Relaxed structures from a DFT study of the reaction Si-H* + Mg(EtCp)2 → Si-Mg(EtCp)* + EtCpH (ligand exchange on a hydrogen-ended surface) on Si(100)-(2×1), with one H on each dimer atom

They can include metastable forms, forms that only their symmetry keeps from distorting, and reference structures, such as a clean host or a free molecule. Many lattices were held, and may come from another functional. Learned potentials proposed many of the starting structures, and made any amorphous part.

A slab (7 C, 32 H, 1 Mg and 56 Si atoms), relaxed in r2SCAN+rVV10 with the first 32 atoms held:
96
Lattice="10.8715 0 0 0 10.8715 0 0 0 30" pbc="T T F"
H 0.806 0.806 6.006
H 6.239 0.804 6
H 1.912 1.912 6.006
H 7.35 1.914 6
H 3.524 3.524 6.006
H 8.957 3.522 6
H 4.63 4.63 6.006
H 10.068 4.632 6
H 0.804 6.239 6
H 6.242 6.242 6.006
H 7.348 7.348 6.006
H 1.914 7.35 6
H 3.522 8.957 6
H 8.959 8.959 6.006
H 4.632 10.068 6
H 10.066 10.066 6.006
Si 0 0 6.928
Si 5.436 0 6.928
Si 2.718 2.718 6.928
Si 8.154 2.718 6.928
Si 0 5.436 6.928
Si 5.436 5.436 6.928
Si 2.718 8.154 6.928
Si 8.154 8.154 6.928
Si 4.077 1.359 8.287
Si 9.513 1.359 8.287
Si 1.359 4.077 8.287
Si 6.795 4.077 8.287
Si 4.077 6.795 8.287
Si 9.513 6.795 8.287
Si 1.359 9.513 8.287
Si 6.795 9.513 8.287
Si 8.131 0.024 9.642
Si 5.46 2.696 9.642
Si 10.85 2.74 9.644
Si 8.179 5.407 9.641
Si 2.694 5.46 9.643
Si 0.024 8.132 9.641
Si 5.412 8.177 9.642
Si 2.74 10.849 9.644
Si 1.358 1.357 10.921
Si 4.075 4.076 10.916
Si 6.796 6.789 10.907
Si 9.515 9.514 10.913
Si 6.796 1.362 11.083
Si 9.513 4.073 11.087
Si 1.358 6.796 11.083
Si 4.076 9.513 11.085
Si 10.863 0.004 12.237
Si 2.718 2.717 12.233
Si 5.435 5.438 12.226
Si 8.155 8.148 12.213
Si 8.158 2.711 12.492
Si -0.001 5.438 12.485
Si 2.709 8.158 12.486
Si 5.443 10.869 12.48
Si 9.575 1.26 13.742
Si 4.004 1.43 13.722
Si 1.435 4 13.726
Si 6.72 4.157 13.717
Si 4.151 6.722 13.719
Si 9.435 6.881 13.718
Si 6.905 9.446 13.701
Si 1.267 9.59 13.729
Si 2.208 0.507 14.938
Si 0.502 2.208 14.938
Si 4.93 3.229 14.929
Si 3.227 4.932 14.94
Si 7.641 5.956 14.927
Si 5.947 7.666 14.911
Si 10.331 8.685 14.944
Si 8.62 10.392 15.028
H 2.588 0.132 16.336
H 0.144 2.582 16.34
H 5.318 2.856 16.324
H 2.859 5.307 16.339
H 8.006 5.593 16.329
H 5.588 8.055 16.313
H 10.742 8.267 16.32
H 8.521 2.948 17.247
Mg 7.606 10.795 17.342
H 4.962 1.166 18.145
C 8.538 3.247 18.303
H 8.703 4.327 18.333
H 6.389 3.343 18.497
C 5.832 0.697 18.587
H 5.263 9.406 18.638
H 9.399 2.764 18.771
C 5.988 10.18 18.851
C 6.996 1.38 19.038
C 7.234 2.86 19
C 7.254 9.995 19.46
C 7.879 0.397 19.568
H 7.666 9.055 19.802
H 8.844 0.591 20.019
H 7.244 3.25 20.026

A slab (7 C, 32 H, 1 Mg and 56 Si atoms), relaxed in r2SCAN+rVV10 with the first 32 atoms held:
96
Lattice="10.8715 0 0 0 10.8715 0 0 0 30" pbc="T T F"
H 0.806 0.806 6.006
H 6.239 0.804 6
H 1.912 1.912 6.006
H 7.35 1.914 6
H 3.524 3.524 6.006
H 8.957 3.522 6
H 4.63 4.63 6.006
H 10.068 4.632 6
H 0.804 6.239 6
H 6.242 6.242 6.006
H 7.348 7.348 6.006
H 1.914 7.35 6
H 3.522 8.957 6
H 8.959 8.959 6.006
H 4.632 10.068 6
H 10.066 10.066 6.006
Si 0 0 6.928
Si 5.436 0 6.928
Si 2.718 2.718 6.928
Si 8.154 2.718 6.928
Si 0 5.436 6.928
Si 5.436 5.436 6.928
Si 2.718 8.154 6.928
Si 8.154 8.154 6.928
Si 4.077 1.359 8.287
Si 9.513 1.359 8.287
Si 1.359 4.077 8.287
Si 6.795 4.077 8.287
Si 4.077 6.795 8.287
Si 9.513 6.795 8.287
Si 1.359 9.513 8.287
Si 6.795 9.513 8.287
Si 8.13 0.024 9.643
Si 5.457 2.696 9.642
Si 10.849 2.742 9.643
Si 8.178 5.411 9.641
Si 2.693 5.46 9.644
Si 0.022 8.131 9.641
Si 5.413 8.176 9.643
Si 2.745 10.848 9.64
Si 1.365 1.361 10.91
Si 4.075 4.077 10.917
Si 6.796 6.793 10.913
Si 9.512 9.512 10.914
Si 6.793 1.362 11.082
Si 9.513 4.078 11.084
Si 1.358 6.798 11.084
Si 4.077 9.512 11.084
Si 0.004 0.004 12.217
Si 2.716 2.72 12.233
Si 5.435 5.438 12.228
Si 8.151 8.154 12.226
Si 8.156 2.717 12.483
Si 10.868 5.443 12.486
Si 2.713 8.157 12.487
Si 5.438 10.87 12.483
Si 9.581 1.26 13.705
Si 3.998 1.433 13.723
Si 1.431 4.003 13.725
Si 6.72 4.157 13.72
Si 4.153 6.721 13.722
Si 9.432 6.883 13.726
Si 6.89 9.446 13.716
Si 1.271 9.595 13.72
Si 2.201 0.512 14.937
Si 0.489 2.208 14.924
Si 4.928 3.227 14.934
Si 3.224 4.931 14.939
Si 7.641 5.951 14.938
Si 5.944 7.661 14.93
Si 10.334 8.696 14.936
Si 8.624 10.406 14.998
H 2.572 0.139 16.336
H 0.099 2.572 16.324
H 5.309 2.848 16.331
H 2.852 5.306 16.337
H 8.011 5.57 16.336
H 5.57 8.043 16.329
H 10.745 8.293 16.318
Mg 8.069 0.251 17.374
H 8.547 8.043 17.843
H 6.045 1.849 18.922
H 7.13 7.815 18.873
C 8.223 7.842 18.871
H 8.59 2.726 19.006
C 6.924 1.239 19.086
C 8.265 1.702 19.132
H 8.582 6.846 19.141
C 6.938 10.707 19.319
C 9.1 0.581 19.4
H 6.065 10.068 19.366
H 10.177 0.603 19.512
C 8.285 10.295 19.524
C 8.758 8.904 19.832
H 9.853 8.894 19.819
H 8.462 8.642 20.855
